First-principles data

We ran DFT-HSE06 on a gallium dopant on a cadmium site in ordered Cd0.25Zn0.75O (space group I-42m) (1 out of 4) (remark: doubtful: it includes the strain energy of another functional's geometry) and found that its substitutional energy is -1.33 eV. We ran DFT-r2SCAN on neutral hydrogen at an interstitial site in Ni8Si (space group I4/mmm) (Ni-rich environment, 27 atoms per supercell) and found that its defect formation energy is 0.08 eV. When Sn6GaBi (space group P4/mmm) is calculated with DFT-PBEsol, the average DOS within approximately ±0.4 eV of the Fermi level is 0.561 states/eV per atom. When Al7P6As (space group R3m) is calculated with DFT-r2SCAN, the a is 3.892 Å and the cell parameter along the c axis is 66.82 Å.